DFT results

| Formula | Space group | Case | Method | Electron effective mass [mₑ] |
|---|---|---|---|---|
| high-temperature clinoenstatite (MgSiO₃) | - | under biaxial strain of -0.75% in the (001) plane | PBE | 0.43 |
| CaHBO3 | P21/c | -2% biaxial strain in the (001) plane | PBE | 0.53 |